Simulation summary

RbK2OI (No. 123) | r²SCAN+rVV10 | calculated E_g^dir (with SOC): 1.22 eV
BaSrOTe (No. 129) | r²SCAN+rVV10 | calculated E_g^dir (with SOC): 1.78 eV